Calculated properties

formula  symmetry  system  functional  remark  result
Ta2NbW5  P-4m2  -  PBEsol  -  formation energy -0.09 eV per atom
SrIrAs (strontium iridium arsenide)  P63/mmc  -  PBEsol  -  resistivity times mean free path, ρλ (along c) 54.09 10⁻¹⁶ Ω m²
Ta-Co-Ru compound Ta2CoRu5  I4/mmm  at 6 GPa  r2SCAN  -  density of states within about 0.2 eV of the Fermi level 1.016 states/eV per atom
Hf-Pd-Ni compound HfPdNi  I4mm  -  r2SCAN+rVV10  -  density of states within about 0.2 eV of the Fermi level 0.666 states/eV per atom; mean Fermi velocity 3.853 10⁵ m/s; Drude plasma energy (mean over directions) 4.775 eV; Drude plasma energy (in the basal plane) 5.333 eV; Drude plasma energy (along c) 3.394 eV; resistivity times mean free path, ρλ (mean over directions) 10.32 10⁻¹⁶ Ω m²
Hf6CNO  P312  -1.5% uniaxial strain along [1-100]  r2SCAN  -  lattice constant a 5.550 Å; lattice constant c 5.156 Å; density 13.31 g/cm³; mean distance to the nearest neighbour 2.240 Å; shortest distance from O to its first shell of neighbours 2.271 Å; longest distance from O to its first shell of neighbours 2.305 Å
LaZnSi (lanthanum zinc silicide)  I-4m2  -  MACE-MPA-0 (machine-learned potential)  -  elastic constant C44 54.62 GPa; Poisson's ratio (Hill average) 0.206; longitudinal speed of sound in a polycrystal 4.893 km/s; transverse speed of sound in a polycrystal 2.977 km/s; elastic Debye temperature 347.1 K
HfPt2Au  I4/mmm  -  PBEsol  -  elastic constant C13 184.3 GPa; elastic constant C33 341.6 GPa; elastic constant C44 116.4 GPa; Poisson's ratio (Hill average) 0.318; longitudinal speed of sound in a polycrystal 4.287 km/s; transverse speed of sound in a polycrystal 2.215 km/s
chalcopyrite CuBSe2  -  +1% biaxial strain in the (001) plane  HSE06  -  calculated smallest direct gap 2.347 eV
ordered HfSb0.5As0.5Bi  P4mm  -  r2SCAN  doubtful  density of states within about 0.4 eV of the Fermi level 0.236 states/eV per atom
Cd2YSbO6  R3  +1.5% shear strain between [0001] and [11-20]  PBEsol  -  energy relative to the unstrained cell 0.649 meV/atom; shear stress 1.061 GPa
Ta2NbAu6Ga3  Cmmm  -  MACE-MPA-0 (machine-learned potential)  doubtful: the cell is unstable against strain in DFT  shear modulus (Hill average) 16.24 GPa; Young's modulus (Hill average) 46.65 GPa; Poisson's ratio (Hill average) 0.437; longitudinal speed of sound in a polycrystal 3.116 km/s; transverse speed of sound in a polycrystal 1.045 km/s; elastic Debye temperature 137.2 K
La2Y3Ta2O12 (lanthanum yttrium tantalum oxide)  C2/m  -  r2SCAN  -  mean distance from La to its 6 nearest neighbours 2.452 Å; mean distance from Y to its 6 nearest neighbours 2.341 Å
VCr3  Immm  -  r2SCAN  -  lowest optical phonon at the zone centre (negative if imaginary) 230.5 cm⁻¹
HgAg2GeS4  I-42m  -3% biaxial strain in the (001) plane  PBEsol  without LO-TO splitting  highest zone-center phonon 379 cm⁻¹
Nb-Cu-Au-Zn compound Nb3CuAu2Zn6  Cmmm  -1.2% uniaxial strain along [010]  CHGNet 0.3.0 (machine-learned potential)  -  lowest optical phonon at the zone centre (negative if imaginary) 33.79 cm⁻¹
La-Ti-Au-Zn compound LaTiAu2Zn  I-4m2  -  PBEsol  -  formation energy -0.48 eV per atom